Calculated properties

[DFT-PBEsol] ordered Cd0.5Zn0.5O (Pmc2_1, no. 26), (010) surface plane, 18.0 Å film: EA = 5.32 eV